{"compound": "Li-Pd-In compound Li2PdIn", "space_group": "F-43m, #216", "system": "(110)-oriented surface, thickness t = 8.9 Å", "method": "LDA (VWN)", "mean density of states in a window of roughly ±0.2 eV centred on EF [states/eV per atom]": 0.480}